formula; system; method; interatomic distance of the newly created Si-O bond in the reaction product [angstrom]; interatomic distance of the newly created C-O bond in the reaction product [angstrom]
α-cristobalite SiO₂(101) surface with a single-silanol density of 4.9 nm⁻²; "reaction O-SiMe3* + N2O → O-SiMe2(OMe)* + N2 (oxidant's insertion; following O-H* + SiMe3(NMe2) → O-SiMe3* + HNMe2; the grafted Si is bonded to one O of the surface), surface cell area 1.63 nm²"; r2SCAN+rVV10; 1.66; 1.42